Computed values

amorphous gallium zinc oxide (5:1 Ga:Zn) with one O replaced by F (mean across sites) was studied in r²SCAN (remark: a learned potential made the glass; not checked against measurements; the sites that gave a value needn't be typical), where its reaction energy for filling the oxygen vacancy with ½F₂ (charge state 0 → +1, Fermi level at the CBM, negative if favorable) equals -4.10 eV and its reaction energy for filling the oxygen vacancy with ½F₂ (charge state +2 → +1, Fermi level at the CBM, negative if favorable) equals -5.09 eV.

Cl on O's site in amorphous Ga-Zn oxide (Ga:Zn = 1:1) (at an O site originally bonded to Ga at 1.86 Å, Ga at 1.87 Å, Zn at 1.93 Å) was studied in HISS (remark: a learned potential made the glass; not checked against measurements; one site in one model), where its reaction energy for filling the oxygen vacancy with ½Cl₂ (charge state 0 → +1, Fermi level at the CBM, negative if favorable) equals -1.19 eV and its reaction energy for filling the oxygen vacancy with ½Cl₂ (charge state +2 → +1, Fermi level at the CBM, negative if favorable) equals -3.09 eV.